Computed values

When the reaction MoOBr2* → MoOBr* + Br* on Si-terminated Mo3Si(110) is calculated with rev-vdW-DF2 (remark: this method missed its lab check), the activation barrier from the adsorbed reactant is 0.21 eV.

When CCHCHCCHC* → CCHCHC* + CHC* on Ru(0001) precovered with 9.8 O atoms/nm² (1.02 nm² cell) is calculated with rev-vdW-DF2 (remark: this method missed its lab check on clean surfaces' barriers; the layer rearranges into a higher form than its reference, and a lower one may exist; the barrier may be too low, as DFT didn't follow the whole path), the activation barrier from the adsorbed reactant is 1.53 eV, the reverse activation barrier from the separately adsorbed products is 1.10 eV and the energy of the transition state less that on the clean surface, both relative to the gas is 2.78 eV.

When the reaction SiHF3* → SiF3* + H* on Si-terminated Mo5Si3(110) is calculated with optB88-vdW//rev-vdW-DF2 (remark: the same calculation in rev-vdW-DF2 missed its lab check; the saddle is mainly another motion than the bond's breaking), the activation barrier from the adsorbed reactant is 0.19 eV and the energy of the transition state relative to the gas-phase reactant is -0.12 eV.

When Cl–Si bond scission of SiCl* to Cl* + Si* over Cu(111) is calculated with RPBE//rev-vdW-DF2, the activation barrier from the adsorbed reactant is 0.89 eV.